Calculated properties

Compound, Symmetry, Theory, Remark, Top optical phonon [cm-1]
Zn2HfPbO6, R3, SevenNet-0 (machine-learned potential), without LO-TO splitting, 641